First-principles data

Ta2PtTi3 (R-3m)
functional: HISS
remark: without LO-TO splitting
highest-frequency Γ mode without LO–TO splitting: 458 1/cm

Sr2TeI2 (P-3m1)
functional: optB88-vdW
calculated smallest direct gap: 3.393 eV

KNa2VO4 (I-42m), under an applied pressure of 2.5 GPa
functional: PET-MAD-S 1.6 (machine-learned potential)
remark: without LO-TO splitting
highest-frequency Γ mode without LO–TO splitting: 834 1/cm

VZrPtS6 (P3m1), on the lattice of HfZrPtS6
functional: rVV10
remark: without LO-TO splitting
highest-frequency Γ mode without LO–TO splitting: 329 1/cm

TaWNb2P4 (Fmm2)
functional: r2SCAN+SOC
E_form: -0.92 eV atom⁻¹

MnAlF5 (Immm)
functional: vdW-DF2
net magnetic moment μ: 0.71 μB per atom

Pd3Se2 (R32)
functional: MGGAC
mean density of states in a window of roughly ±0.2 eV centred on EF: 0.380 states/eV per atom

zinc-blende BeS (F-43m), +2% uniaxial strain along [110]
functional: GGA-PBEsol
lowest ω_opt(Γ) (< 0 if imaginary): 556.3 1/cm
mean phonon thermal conductivity κph at a temperature of 300 K: 160.3 W/m-K
average lattice thermal conductivity of the isotopically pure crystal at room temperature: 174.7 W/m-K